DFT results

When a Cl atom (bonded to Al; accepting an H bond from O) of intact adsorbed AlMeCl2 on a-HfO2 (6.7 OH/nm²) (surface coverage 0.84 nm⁻²) is calculated with PBEsol ΔSCF on r2SCAN+rVV10 geometries (remark: its lab check passed, but had no case like this; one small patch, and a learned potential made the glass; partly dissociated, with a bond stretched by over 18%), the BE(Cl 2p3/2) relative to E_vac of the surface prior to adsorption (single-line experimental calibration) is 203.06 eV.
We ran RPBE ΔSCF on r2SCAN+rVV10 geometries on a Cl atom (bonded to Si and Co of the surface) of reacted PCl3 (split into P (on Co and Si), 2 × Cl (on Si) and Cl (on Co and Si)) on bare CoSi2(111), ending in a Si-Co-Si trilayer (coverage 0.91 per nm²) (remark: its lab check passed, but had no case like this; other products may be lower) and found that its Cl 2p3/2 BE (vs. E_F, one-point calibration to experiment) is 199.15 eV.
When a Cl atom (in Cl4Hf; bonded to Hf; Cl-Hf 2.37 Å) of reacted HfCl4 (turned into Cl4H2HfS (with H2S from the slab, on S and Zn)) on zinc-blende ZnS(110) with 1 H2S per top Zn (⅓ dissociated into SH and H) (surface coverage 0.82 nm⁻²) is calculated with HSE06 ΔSCF on r2SCAN+rVV10 geometries (remark: its lab check passed, but had no case like this; the surface is metastable, as it has a lower form; other products may be lower), the BE(Cl 2p3/2) relative to E_vac of the surface prior to adsorption (single-line experimental calibration) is 203.87 eV.
When a Cl atom (in Cl4W; bonded to W, and to Ir of the surface; one of 3 alike) of the adsorbed product of the step WCl5 → WCl4* + Cl* on bare Ir(111) (coverage 0.98 per nm²) is calculated with RPBE ΔSCF on r2SCAN+rVV10 geometries (remark: its lab check passed, but had no case like this; the product may have lower forms), the Cl 2p3/2 BE (vs. E_F, one-point calibration to experiment) is 198.68 eV.
We ran HSE06 ΔSCF on r2SCAN+rVV10 geometries on a Cl atom (bonded to In; accepting 2 H bonds from O) of intact adsorbed InMe2Cl on silanol-terminated SiO2 (α-cristobalite, (101) face) with 4.9 single ≡Si–OH sites per nm² (surface coverage 0.61 nm⁻²) (remark: its lab check passed, but had no case like this) and found that its BE(Cl 2p3/2) relative to E_vac of the surface prior to adsorption (single-line experimental calibration) is 204.03 eV.
When a Cl atom (bonded to Ta; one of 4 alike) of intact adsorbed TaCl5 on TiN(111) with a complete O monolayer at the would-be N positions and 1/3 ML of H bound to O (surface coverage 1.08 nm⁻²) is calculated with PBEsol ΔSCF on r2SCAN+rVV10 geometries (remark: its lab check passed, but had no case like this; an idealized termination; a bond of the surface opens), the Cl 2p3/2 BE (vs. E_F, one-point calibration to experiment) is 198.89 eV.
When a Cl atom (bonded to Al) of intact adsorbed AlCl3 on clean (110) surface of tungsten (surface coverage 0.88 nm⁻²) is calculated with r2SCAN ΔSCF on r2SCAN+rVV10 geometries (remark: its lab check passed, but had no case like this; at best metastable, as a reacted form is lower; a charge-transfer final state, so the main line may lie higher), the Cl 2p3/2 BE (vs. E_F, one-point calibration to experiment) is 198.54 eV.
When a Cl atom (bonded to 2 Ga of the surface) of reacted BCl3 (split into BCl2 (on Ga and O) and Cl (on Ga)) on bare β-Ga2O3(010) (coverage 0.73 per nm²) is calculated with PBEsol ΔSCF on r2SCAN+rVV10 geometries (remark: its lab check passed, but had no case like this; the surface is metastable, as it has a lower form; other products may be lower), the BE(Cl 2p3/2) relative to E_vac of the surface prior to adsorption (single-line experimental calibration) is 205.19 eV.
When a Cl atom (bonded to Ta) of intact adsorbed TaCl5 on bare, unpassivated (100) MgO (surface coverage 0.71 nm⁻²) is calculated with r2SCAN ΔSCF on r2SCAN+rVV10 geometries (remark: its lab check passed, but had no case like this; a bond of the surface opens), the BE(Cl 2p3/2) relative to E_vac of the surface prior to adsorption (single-line experimental calibration) is 202.91 eV.
We ran r2SCAN ΔSCF on r2SCAN+rVV10 geometries on a Cl atom (bonded to Si; accepting 2 H bonds from N; one of 2 alike) of intact adsorbed SiCl4 on AlN(10-10) with one NH2 on each surface Al atom and one H on each surface N atom (surface coverage 1.08 nm⁻²) (remark: its lab check passed, but had no case like this) and found that its BE(Cl 2p3/2) relative to E_vac of the surface prior to adsorption (single-line experimental calibration) is 202.45 eV.
We ran r2SCAN ΔSCF on r2SCAN+rVV10 geometries on a Cl atom (in Cl4W; bonded to W, and to 2 Ru of the surface; Cl-W 2.57 Å, Cl-surface Ru 2.51 to 2.62 Å) of reacted WCl6 (split into Cl4W (on O and Ru) and 2 × Cl (on Ru)) on Ru(0001) with a quarter monolayer of atomic oxygen adsorbed at hcp hollows in a (2×2) arrangement (surface coverage 0.99 nm⁻²) (remark: its lab check passed, but had no case like this; other products may be lower) and found that its Cl 2p3/2 BE (vs. E_F, one-point calibration to experiment) is 198.92 eV.
When a Cl atom (bonded to 2 Zr of the surface) of reacted WCl6 (split into Cl5W (on O and Zr) and Cl (on Zr)) on bare monoclinic ZrO2(-111) (coverage 0.75 per nm²) is calculated with HSE06 ΔSCF on r2SCAN+rVV10 geometries (remark: its lab check passed, but had no case like this; other products may be lower), the BE(Cl 2p3/2) relative to E_vac of the surface prior to adsorption (single-line experimental calibration) is 203.08 eV.
We ran PBEsol ΔSCF on r2SCAN+rVV10 geometries on a Cl atom (in Cl2Ti; bonded to Ti, and to 2 Ta of the surface; one of 2 alike) of the adsorbed product of the step TiCl3* → TiCl2* + Cl* (earlier: TiCl4 dissociates at its bond to Cl) on bare Ta(110) (coverage 0.81 per nm²) (remark: its lab check passed, but had no case like this; may be in another magnetic state; the product may have lower forms) and found that its Cl 2p3/2 BE (vs. E_F, one-point calibration to experiment) is 199.71 eV.
When a Cl atom (in Cl3Si; bonded to Si; one of 2 alike) of reacted SiHCl3 (split into Cl3Si (on Pt) and H (on Pt)) on bare Pt(111) (coverage 0.94 per nm²) is calculated with RPBE ΔSCF on r2SCAN+rVV10 geometries (remark: its lab check passed, but had no case like this; other products may be lower), the Cl 2p3/2 BE (vs. E_F, one-point calibration to experiment) is 198.82 eV.
When a Cl atom (in Cl3Zr; bonded to Zr; one of 3 alike) of reacted ZrCl4 (split into Cl3Zr (on O) and Cl (with no bond to the surface)) on OH-terminated Si(111) (one OH per surface Si atom) (surface coverage 0.87 nm⁻²) is calculated with PBEsol ΔSCF on r2SCAN+rVV10 geometries (remark: its lab check passed, but had no case like this; an idealized termination; other products may be lower), the BE(Cl 2p3/2) relative to E_vac of the surface prior to adsorption (single-line experimental calibration) is 203.16 eV.
When a Cl atom (in ClSn; bonded to Sn, and to Ta of the surface) of reacted SnCl4 (split into Cl2Sn (on Ta) and 2 × Cl (on Ta)) on clean, distorted cubic TaN(100) surface (surface coverage 0.65 nm⁻²) is calculated with PBEsol ΔSCF on r2SCAN+rVV10 geometries (remark: its lab check passed, but had no case like this; the thin slab distorts; the surface is metastable, as it has a lower form; the slab is probably too thin, so it may be 0.4 eV off; other products may be lower), the Cl 2p3/2 BE (vs. E_F, one-point calibration to experiment) is 198.84 eV.